First-principles data

Cu₅In (P6̄2m) by SG4 => electronic DOS in a window of about ±0.2 eV centered on the Fermi energy 0.301 states/eV per atom
Mg₃IrCu₂ (P3̄m1), (101̄0) facet, 3.8 Å film by DFT (LDA) (remark: doubtful) => electronic DOS in a window of about ±0.2 eV centered on the Fermi energy 0.317 states/eV per atom
Y₃ScAl₄ (P4/mmm), (110) facet, 7.4 Å film by AM05 => electronic DOS in a window of about ±0.2 eV centered on the Fermi energy 1.033 states/eV per atom
V₃Cu₂ (I4/mmm), (001) facet, 13.7 Å film by DFT (r2SCAN) => electronic DOS in a window of about ±0.2 eV centered on the Fermi energy 0.878 states/eV per atom
NbW (P4/nmm), (001) facet, 6.5 Å film by DFT (PBEsol) => electronic DOS in a window of about ±0.2 eV centered on the Fermi energy 1.784 states/eV per atom
Sc2Ir6B (Fm-3m), (111) surface, 13.8 Å film by DFT (PBEsol) => electronic DOS in a window of about ±0.2 eV centered on the Fermi energy 0.713 states/eV per atom
W₄B₃, (010) surface slab, about 8 Å thick, with Cr for the outermost W by DFT (PBEsol) => electronic DOS in a window of about ±0.2 eV centered on the Fermi energy 0.695 states/eV per atom, spin polarization ratio near the Fermi energy 20.53 %, largest local magnetic moment (spin contribution) 1.566 Bohr magnetons
Ir₃PtGa₄ (P4/mmm), (110) facet, 8.2 Å film by DFT (PBEsol) => electronic DOS in a window of about ±0.2 eV centered on the Fermi energy 0.462 states/eV per atom
W₄Cr₅ (I4/mmm), (100) facet, 8.9 Å film by DFT (PBEsol) => electronic DOS in a window of about ±0.2 eV centered on the Fermi energy 0.976 states/eV per atom
La3GaO (P4/mmm), (110) surface, 10.7 Å film by DFT (r2SCAN) => electronic DOS in a window of about ±0.2 eV centered on the Fermi energy 0.871 states/eV per atom
V₅Ru₆Zn (Cmmm), (010) facet, 12.6 Å film by SG4 => electronic DOS in a window of about ±0.2 eV centered on the Fermi energy 0.899 states/eV per atom
Al4HfZr2C6 (R-3m), (10-11) surface, 8.6 Å film by DFT (PBEsol) => electronic DOS in a window of about ±0.2 eV centered on the Fermi energy 0.296 states/eV per atom
AgSnBi (R3̄m), (112̄0) facet, 4.5 Å film by DFT (PBEsol) => electronic DOS in a window of about ±0.2 eV centered on the Fermi energy 0.573 states/eV per atom
TiV₂Mo (F4̄3m), (110) facet, 6.5 Å film by hybrid DFT (HSE06) => electronic DOS in a window of about ±0.2 eV centered on the Fermi energy 0.882 states/eV per atom
Heusler MnRu₂Ga (Fm3̄m), (110) facet, 6.3 Å film by DFT (PBEsol) (remark: not the ground state) => electronic DOS in a window of about ±0.2 eV centered on the Fermi energy 0.816 states/eV per atom, spin polarization ratio near the Fermi energy 35.67 %, largest local magnetic moment (spin contribution) 3.063 Bohr magnetons
CaPtZnAl₂ (I4mm), (100) facet, 12.4 Å film by mBEEF => electronic DOS in a window of about ±0.2 eV centered on the Fermi energy 0.551 states/eV per atom
YNi₂Sb₂ (P4/nmm), (100) facet, 6.5 Å film by DFT (PBEsol) (remark: doubtful) => electronic DOS in a window of about ±0.2 eV centered on the Fermi energy 0.588 states/eV per atom
MgIn₄Ga₄ (I4/mmm), (001) facet, 4.7 Å film by DFT (r2SCAN) (remark: doubtful) => electronic DOS in a window of about ±0.2 eV centered on the Fermi energy 0.312 states/eV per atom
Cu2SnTe3 (Imm2) by WC => electronic DOS in a window of about ±0.2 eV centered on the Fermi energy 0.154 states/eV per atom
Sn₂Se₃ (tin sesquiselenide) (P3̄m1) by optB88-vdW => electronic DOS in a window of about ±0.2 eV centered on the Fermi energy 0.483 states/eV per atom, Voigt–Reuss–Hill shear modulus 13.10 GPa, aggregate Young's modulus Y (VRH) 35.15 GPa, C11 68.28 GPa, C12 26.60 GPa, C13 24.18 GPa
Ni5SnAs2, (001) film, about 11 Å thick (on the ordered crystal's own axes) by AM05 => electronic DOS in a window of about ±0.2 eV centered on the Fermi energy 0.667 states/eV per atom
Pd₈SbSe₂ (C2/m), (110) facet, 7.7 Å film by DFT (LDA) => electronic DOS in a window of about ±0.2 eV centered on the Fermi energy 0.573 states/eV per atom
Y₃Co₂, (0001) surface slab, about 12 Å thick, with Er for the outermost Y by DFT (PBEsol) => electronic DOS in a window of about ±0.2 eV centered on the Fermi energy 2.001 states/eV per atom, spin polarization ratio near the Fermi energy -67.72 %, largest local magnetic moment (spin contribution) 2.484 Bohr magnetons
V₅RhPt₄ (P4/mmm), (110) facet, 5.7 Å film by HSE12s => electronic DOS in a window of about ±0.2 eV centered on the Fermi energy 0.780 states/eV per atom